Task: estimate the r2SCAN+rVV10 result for trigonal Y$_4$N$_2$S$_3$ (P$\bar{3}$m1).
Answer: density-of-states mass of the electrons 1.60 mₑ, electron mass in the lightest direction 0.52 mₑ, electron mass in the heaviest direction 0.68 mₑ, electrons' distance to the next band at their edge 0.74 eV, density-of-states mass of the holes 3.60 mₑ and hole mass in the lightest direction 1.22 mₑ

Q: What does r²SCAN give for trigonal Sn$_2$Ca$_2$S$_3$I$_2$ (P$\bar{3}$m1)?
A: The density-of-states mass of the electrons is 0.52 mₑ, the electron mass in the lightest direction is 0.32 mₑ, the electron mass in the heaviest direction is 3.32 mₑ, the electrons' distance to the next band at their edge is 1.21 eV, the density-of-states mass of the holes is 0.51 mₑ and the hole mass in the lightest direction is 0.48 mₑ.

Q: What does r²SCAN give for Tl3NbS4 (I-43m)?
A: The density-of-states mass of the electrons is 6.64 mₑ, the electron mass in the lightest direction is 1.92 mₑ, the electron mass in the heaviest direction is 1.92 mₑ, the electrons' distance to the next band at their edge is 0.10 eV, the density-of-states mass of the holes is 3.69 mₑ and the hole mass in the lightest direction is 1.00 mₑ.

Q: What does r2SCAN+rVV10 give for orthorhombic NiTeO$_4$ (Cmmm)?
A: The density-of-states mass of the electrons is 0.42 mₑ, the electron mass in the lightest direction is 0.37 mₑ, the electron mass in the heaviest direction is 0.49 mₑ, the electrons' distance to the next band at their edge is 2.33 eV, the density-of-states mass of the holes is 3.26 mₑ and the hole mass in the lightest direction is 2.83 mₑ.

Q: What does r²SCAN give for triclinic Sb$_2$AsO$_8$P (P$\bar{1}$)?
A: The density-of-states mass of the electrons is 2.69 mₑ, the electron mass in the lightest direction is 1.42 mₑ, the electron mass in the heaviest direction is 2.71 mₑ, the electrons' distance to the next band at their edge is 0.15 eV, the density-of-states mass of the holes is 2.09 mₑ and the hole mass in the lightest direction is 0.65 mₑ.

Task: estimate the r²SCAN result for orthorhombic K$_2$Se$_3$ (potassium triselenide) (Cmc2$_1$).
Answer: density-of-states mass of the electrons 0.94 mₑ, electron mass in the lightest direction 0.25 mₑ, electron mass in the heaviest direction 6.66 mₑ, electrons' distance to the next band at their edge 1.10 eV, density-of-states mass of the holes 4.19 mₑ and hole mass in the lightest direction 1.49 mₑ

Task: estimate the r2SCAN+rVV10 result for orthorhombic InBr (indium(I) bromide) (Cmcm).
Answer: density-of-states mass of the electrons 0.39 mₑ, electron mass in the lightest direction 0.15 mₑ, electron mass in the heaviest direction 0.39 mₑ, electrons' distance to the next band at their edge 1.48 eV, density-of-states mass of the holes 0.57 mₑ and hole mass in the lightest direction 0.16 mₑ

Q: What does r²SCAN give for SrCdSn2O6 (R3)?
A: The density-of-states mass of the electrons is 0.25 mₑ, the electron mass in the lightest direction is 0.25 mₑ, the electron mass in the heaviest direction is 0.25 mₑ, the electrons' distance to the next band at their edge is 3.12 eV, the density-of-states mass of the holes is 7.03 mₑ and the hole mass in the lightest direction is 2.83 mₑ.

Task: estimate the r2SCAN+rVV10 result for monoclinic Sn$_2$Cs$_2$O$_3$ (C2/c).
Answer: density-of-states mass of the electrons 0.41 mₑ, electron mass in the lightest direction 0.19 mₑ, electron mass in the heaviest direction 0.77 mₑ, electrons' distance to the next band at their edge 0.42 eV, density-of-states mass of the holes 0.31 mₑ and hole mass in the lightest direction 0.26 mₑ

Q: What does r2SCAN+rVV10 give for triclinic RhPtSeBr$_5$ (P$\bar{1}$)?
A: The density-of-states mass of the electrons is 1.71 mₑ, the electron mass in the lightest direction is 0.52 mₑ, the electron mass in the heaviest direction is 4.28 mₑ, the electrons' distance to the next band at their edge is 0.27 eV, the density-of-states mass of the holes is 2.61 mₑ and the hole mass in the lightest direction is 1.10 mₑ.

Task: estimate the r²SCAN result for SiN (Cmc21).
Answer: density-of-states mass of the electrons 1.10 mₑ, electron mass in the lightest direction 0.52 mₑ, electron mass in the heaviest direction 1.15 mₑ, electrons' distance to the next band at their edge 2.56 eV, density-of-states mass of the holes 0.82 mₑ and hole mass in the lightest direction 0.30 mₑ

Task: estimate the r2SCAN+rVV10 result for RbFeS2 (C2/c).
Answer: density-of-states mass of the electrons 5.27 mₑ, electron mass in the lightest direction 2.11 mₑ, electron mass in the heaviest direction 21.09 mₑ, electrons' distance to the next band at their edge 0.14 eV, density-of-states mass of the holes 2.09 mₑ and hole mass in the lightest direction 0.75 mₑ

Q: What does r²SCAN give for hexagonal Ga$_2$SeS (P6$_3$mc)?
A: The density-of-states mass of the electrons is 1.16 mₑ, the electron mass in the lightest direction is 0.40 mₑ, the electron mass in the heaviest direction is 0.50 mₑ, the electrons' distance to the next band at their edge is 0.26 eV, the density-of-states mass of the holes is 0.90 mₑ and the hole mass in the lightest direction is 0.18 mₑ.

Q: What does r²SCAN give for orthorhombic SnPtSe (Pca2$_1$)?
A: The density-of-states mass of the electrons is 0.44 mₑ, the electron mass in the lightest direction is 0.14 mₑ, the electron mass in the heaviest direction is 0.24 mₑ, the electrons' distance to the next band at their edge is 0.63 eV, the density-of-states mass of the holes is 1.18 mₑ and the hole mass in the lightest direction is 0.24 mₑ.

Q: What does r²SCAN give for orthorhombic Mg$_2$SnO$_4$ (magnesium orthostannate) (Pbam)?
A: The density-of-states mass of the electrons is 0.333 mₑ, the electron mass in the lightest direction is 0.313 mₑ, the electron mass in the heaviest direction is 0.393 mₑ, the electrons' distance to the next band at their edge is 2.16 eV, the density-of-states mass of the holes is 2.473 mₑ and the hole mass in the lightest direction is 1.103 mₑ.

Task: estimate the r²SCAN result for tetragonal MgBaGeS$_4$ (I$\bar{4}$).
Answer: density-of-states mass of the electrons 0.54 mₑ, electron mass in the lightest direction 0.43 mₑ, electron mass in the heaviest direction 0.62 mₑ, electrons' distance to the next band at their edge 2.33 eV, density-of-states mass of the holes 1.67 mₑ and hole mass in the lightest direction 1.69 mₑ